Simulation summary

- LaPtGa2 (Cmcm), (001) slab, thickness t = 8.6 Å: r2SCAN work function 3.87 eV
- W2MoCo3 (Pmm2), (110) slab, thickness t = 6.4 Å: HSE06 work function 4.92 eV
- ZrCoBC (P4/nmm), (100) slab, thickness t = 6.7 Å: HSE06 work function 4.21 eV
- Mg2YNi, (001) slab, roughly 12 angstroms thick, using the ordered phase's crystallographic axes: PBEsol work function 3.25 eV